NbSiAs (P4/nmm), r2SCAN structure by LAK + Boltzmann transport with a constant mean free path (remark: the same calculation in r2SCAN missed its lab check; the mean Hall coefficient's sign depends on the scattering that is assumed) → 295 K ordinary Hall coeff. (low field, B along a, − for electrons, + for holes) -7.72 ×10⁻¹⁰ m³/C, ordinary Hall coefficient R<sub>0</sub> in the low-field limit (T = 295 K, H ∥ c, negative for electrons) 14.5 ×10⁻¹⁰ m³/C, ordinary ⟨R<sub>H</sub>⟩ (295 K, B → 0, orientation average) -0.310 ×10⁻¹⁰ m³/C
intermetallic LuAuAl (P-62m), r2SCAN structure by PBEsol + Boltzmann transport with a constant relaxation time (remark: the same calculation in r2SCAN missed its lab check on Hall coefficients for a constant mean free path; so anisotropic that a polycrystal's value can lie far from the mean) → 295 K ordinary Hall coeff. (low field, B along a, − for electrons, + for holes) 3.84 ×10⁻¹⁰ m³/C, ordinary Hall coefficient R<sub>0</sub> in the low-field limit (T = 295 K, H ∥ c, negative for electrons) 14.5 ×10⁻¹⁰ m³/C, ordinary ⟨R<sub>H</sub>⟩ (295 K, B → 0, orientation average) 7.38 ×10⁻¹⁰ m³/C